{"formula": "MoReS3Te", "sg": "P3m1", "xc": "revTPSS", "DOS within ~0.4 eV of EF [states/eV per atom]": 0.316}
{"formula": "trigonal NbWS3Se", "sg": "P3m1", "xc": "PW91", "DOS within ~0.4 eV of EF [states/eV per atom]": 0.377}